Computed values

We ran unimolecular rate theory on PBE0-D3(BJ) on gaseous SiF4 (10 Pa in 100 Pa of N2) (remark: the same calculation in ωB97M-V missed its lab check on main-group rates) and found that its log10 of the upper limit to the total single-step unimolecular decomposition rate in s⁻¹ at 100 °C is -73.6, its log10 of the upper limit to the total single-step unimolecular decomposition rate in s⁻¹ at 200 °C is -54.6, its log10 of the upper limit to the total single-step unimolecular decomposition rate in s⁻¹ at 300 °C is -42.3 and its log10 of the upper limit to the total single-step unimolecular decomposition rate in s⁻¹ at 400 °C is -33.7. We ran unimolecular rate theory on PBE0-D3(BJ) on gaseous MoOI3 (10 Pa in 100 Pa of N2) (remark: the same calculation in ωB97M-V missed its lab check on main-group rates) and found that its log10 of the upper limit to the total single-step unimolecular decomposition rate in s⁻¹ at 100 °C is -13.6, its log10 of the upper limit to the total single-step unimolecular decomposition rate in s⁻¹ at 200 °C is -8.0, its log10 of the upper limit to the total single-step unimolecular decomposition rate in s⁻¹ at 300 °C is -4.4, its log10 of the upper limit to the total single-step unimolecular decomposition rate in s⁻¹ at 400 °C is -2.1 and its lower bound on the temperature at which the total one-step unimolecular decomposition rate reaches 0.01 s⁻¹ is 405 °C. When gaseous Ir(EtCp)(chd) (10 Pa in 100 Pa of N2, chd: 1,3-cyclohexadiene) is calculated with unimolecular rate theory on r2SCAN-D4//PBE0-D3(BJ) (remark: the same calculation in ωB97M-V missed its lab check on main-group rates; faster routes may be missing), the log10 of the upper limit to the total single-step unimolecular decomposition rate in s⁻¹ at 100 °C is -22.4, the log10 of the upper limit to the total single-step unimolecular decomposition rate in s⁻¹ at 200 °C is -13.6, the log10 of the upper limit to the total single-step unimolecular decomposition rate in s⁻¹ at 300 °C is -7.8, the log10 of the upper limit to the total single-step unimolecular decomposition rate in s⁻¹ at 400 °C is -3.8 and the lower bound on the temperature at which the total one-step unimolecular decomposition rate reaches 0.01 s⁻¹ is 455 °C. We ran unimolecular rate theory on PBE0-D3(BJ) on gaseous PH3 (10 Pa in 100 Pa of N2) (remark: the same calculation in ωB97M-V missed its lab check on main-group rates) and found that its log10 of the upper limit to the total single-step unimolecular decomposition rate in s⁻¹ at 100 °C is -35.0, its log10 of the upper limit to the total single-step unimolecular decomposition rate in s⁻¹ at 200 °C is -25.3, its log10 of the upper limit to the total single-step unimolecular decomposition rate in s⁻¹ at 300 °C is -19.0 and its log10 of the upper limit to the total single-step unimolecular decomposition rate in s⁻¹ at 400 °C is -14.6. When gaseous MoCl3 (10 Pa in 100 Pa of N2) is calculated with unimolecular rate theory on CCSD(T)//PBE0-D3(BJ) (remark: the same calculation in ωB97M-V missed its lab check on main-group rates), the log10 of the upper limit to the total single-step unimolecular decomposition rate in s⁻¹ at 100 °C is -38.5, the log10 of the upper limit to the total single-step unimolecular decomposition rate in s⁻¹ at 200 °C is -27.7, the log10 of the upper limit to the total single-step unimolecular decomposition rate in s⁻¹ at 300 °C is -20.7 and the log10 of the upper limit to the total single-step unimolecular decomposition rate in s⁻¹ at 400 °C is -15.9. We ran unimolecular rate theory on ωB97M(2)//PBE0-D3(BJ) on gaseous NiF2 (10 Pa in 100 Pa of N2) (remark: the same calculation in ωB97M-V missed its lab check on main-group rates; the program warned about an electronic state) and found that its log10 of the upper limit to the total single-step unimolecular decomposition rate in s⁻¹ at 100 °C is -53.8, its log10 of the upper limit to the total single-step unimolecular decomposition rate in s⁻¹ at 200 °C is -40.2, its log10 of the upper limit to the total single-step unimolecular decomposition rate in s⁻¹ at 300 °C is -31.3 and its log10 of the upper limit to the total single-step unimolecular decomposition rate in s⁻¹ at 400 °C is -25.1. We ran unimolecular rate theory on PBE0-D3(BJ) on gaseous MoH2(EtCp)2 (10 Pa in 100 Pa of N2) (remark: the same calculation in ωB97M-V missed its lab check on main-group rates; the fastest channel needs a change of spin, so may be far slower) and found that its log10 of the upper limit to the total single-step unimolecular decomposition rate in s⁻¹ at 100 °C is 2.3, its log10 of the upper limit to the total single-step unimolecular decomposition rate in s⁻¹ at 200 °C is 5.4, its log10 of the upper limit to the total single-step unimolecular decomposition rate in s⁻¹ at 300 °C is 6.7 and its log10 of the upper limit to the total single-step unimolecular decomposition rate in s⁻¹ at 400 °C is 6.8. When gaseous WBr4 (10 Pa in 100 Pa of N2) is calculated with unimolecular rate theory on PBE0-D3(BJ) (remark: the same calculation in ωB97M-V missed its lab check on main-group rates), the log10 of the upper limit to the total single-step unimolecular decomposition rate in s⁻¹ at 100 °C is -26.8, the log10 of the upper limit to the total single-step unimolecular decomposition rate in s⁻¹ at 200 °C is -17.9, the log10 of the upper limit to the total single-step unimolecular decomposition rate in s⁻¹ at 300 °C is -12.3, the log10 of the upper limit to the total single-step unimolecular decomposition rate in s⁻¹ at 400 °C is -8.6 and the lower bound on the temperature at which the total one-step unimolecular decomposition rate reaches 0.01 s⁻¹ is 715 °C.